Task: estimate the r2SCAN meta-GGA result for hexagonal Al<sub>2</sub>BN<sub>3</sub> (P6<sub>3</sub>mc, #186) (at 8 GPa).
Answer: electron effective mass 0.49 m_e

Task: estimate the LAK result for Pb2ZrTiO6 (P4/mmm) (remark: doubtful).
Answer: electron effective mass 0.87 m_e

Task: estimate the vdW-DF result for monoclinic ordered AlP<sub>0.5</sub>As<sub>0.5</sub> (Cm, #8) (on the lattice of Ga2PAs) (remark: doubtful).
Answer: electron effective mass 0.34 m_e

Task: estimate the rVV10 result for hexagonal PbZnS<sub>2</sub> (P-6m2, #187) (remark: doubtful).
Answer: electron effective mass 0.19 m_e

Task: estimate the BLYP+D3(BJ) result for moschelite (mercury(I) iodide) (I4/mmm, #139) (-0.75% uniaxial strain along [100]) (remark: doubtful: the gap is so narrow that the bands may be inverted).
Answer: electron effective mass 0.13 m_e

Q: What does GGA-PBEsol give for trigonal Sr<sub>3</sub>Hf<sub>2</sub>TiO<sub>9</sub> (P-3m1, #164)?
A: The electron effective mass is 0.64 m_e.

Task: estimate the GGA-PBE result for triclinic ordered Si<sub>0.5</sub>Ge<sub>0.5</sub>O<sub>2</sub> (P1, #1) (at 4 GPa).
Answer: electron effective mass 0.67 m_e

Task: estimate the r2SCAN meta-GGA result for orthorhombic PbMg<sub>2</sub>SeTe<sub>2</sub> (Imm2, #44).
Answer: electron effective mass 0.57 m_e

Q: What does GGA-PBE give for trigonal La<sub>3</sub>YO<sub>6</sub> (P3m1, #156) (+1% biaxial strain in the (0001) plane) (remark: doubtful)?
A: The electron effective mass is 1.25 m_e.

Q: What does GGA-PBEsol give for hexagonal GaAl<sub>5</sub>N<sub>6</sub> (P-6m2, #187)?
A: The electron effective mass is 0.33 m_e.

Task: estimate the GGA-PBEsol result for NaNbO3 (Amm2).
Answer: electron effective mass 0.48 m_e

Task: estimate the r2SCAN meta-GGA result for h-boron nitride (P6<sub>3</sub>/mmc, #194) (+3% biaxial strain in the (0001) plane, other dimensions held).
Answer: electron effective mass 0.53 m_e